Simulation summary

- cubic Ta₂₄NbW₇ [Fm3̄m]: r2SCAN formation energy per atom -0.03 eV per atom
- rhombohedral LaCuO₃ [R3̄c]: r2SCAN+U formation energy per atom -2.27 eV per atom
- trigonal Y₃C₂ [P3̄m1]: r2SCAN+rVV10 formation energy per atom -0.43 eV per atom
- monoclinic Ca₂CrMoO₆ [C2/m]: r2SCAN+U formation energy per atom -2.72 eV per atom
- tetragonal Fe₇Ga [P4/mmm]: r2SCAN formation energy per atom -0.06 eV per atom
- orthorhombic CaNi₅As₂ [Immm]: r2SCAN formation energy per atom -0.41 eV per atom
- orthorhombic Ag₂FeSnSe₄ [Pmn2₁]: r2SCAN formation energy per atom -0.31 eV per atom; vs measured: Ag2FeSnSe4 (phase not stated): formation enthalpy -0.3262 eV/atom (298 K, first of two phase regions, EMF of galvanic cells)
- orthorhombic Y₅Pd₂Te₂ [Cmce]: r2SCAN+rVV10 formation energy per atom -1.10 eV per atom
- orthorhombic ZnSnAsP [I2₁2₁2₁]: r2SCAN formation energy per atom -0.26 eV per atom
- Zr4MoC5 [R-3m]: r2SCAN formation energy per atom -0.78 eV per atom
- orthorhombic Ca₃PtZn₂ [Pnma]: r2SCAN formation energy per atom -0.54 eV per atom
- tetragonal SmVO₄ [I4₁/a]: HSE06 formation energy per atom -3.09 eV per atom
- tetragonal TbNi₄As₂ [P4₂/mnm]: r2SCAN formation energy per atom -0.66 eV per atom
- elpasolite Cs₂NaLaBr₆: r2SCAN+rVV10 formation energy per atom -2.11 eV per atom
- tetragonal Ti₄N₅ [I4/m]: PBEsol formation energy per atom -1.65 eV per atom
- LaAsTe [Pnma]: r2SCANh formation energy per atom -1.56 eV per atom
- orthorhombic Pb₂MgO₃ [Pnma]: r2SCAN formation energy per atom -1.74 eV per atom
- orthorhombic Y₃CBi [Cmmm]: r2SCAN formation energy per atom -0.71 eV per atom
- monoclinic AsS₂ [C2]: optB86b-vdW formation energy per atom -0.13 eV per atom
- tetragonal PbZrO₃ [I4/m]: HSE06 formation energy per atom -2.50 eV per atom
- monoclinic AgCuGeSe₃ [Cc]: HSE06 formation energy per atom -0.31 eV per atom
- trigonal AlGeO₃ [P3̄1m]: r2SCAN formation energy per atom -2.46 eV per atom
- monoclinic Y₂PtGa₃ [Cm]: r2SCAN formation energy per atom -0.96 eV per atom
- rhombohedral ordered Cd₀.₀₆₂₅Zn₀.₉₃₇₅GeO₃ [R3]: r2SCANh formation energy per atom -1.77 eV per atom
- monoclinic Y₁₅CoO₁₆(O₂)₈ [Cm]: r2SCAN formation energy per atom -3.06 eV per atom
- KAg2Te2 [P21/m]: r2SCAN+rVV10 formation energy per atom -0.46 eV per atom
- hexagonal Sc₃Ni₂In₄ [P6̄]: r2SCAN formation energy per atom -0.54 eV per atom
- monoclinic SrMgAs₂O₇ [P2₁/c]: HSE06 formation energy per atom -2.06 eV per atom
- Na3Ag3W2O6F6 [R-3]: r2SCAN+rVV10 formation energy per atom -2.23 eV per atom
- hexagonal Pd₂BiTe [P6̄m2]: r2SCAN+rVV10 formation energy per atom -0.36 eV per atom
- CaY4O6 [Cmcm]: r2SCAN formation energy per atom -3.36 eV per atom
- Co3FeO8 [Immm]: r2SCAN formation energy per atom -1.18 eV per atom